DFT results

* NbFeAl (Cm): PBE maximum local spin moment 1.770 μB
* KMnS2 (potassium manganese sulfide) (No. 15), uniaxially strained by -0.8% along [100]: PBE maximum local spin moment 1.713 μB, E_strained − E_unstrained 0.167 meV atom⁻¹, σ_uniaxial (tensile > 0) -0.207 GPa
* Na5MnSO2 (P4/mmm): PBE maximum local spin moment 3.756 μB
* GdNi8As2P3 (No. 59): PBE+U maximum local spin moment 6.920 μB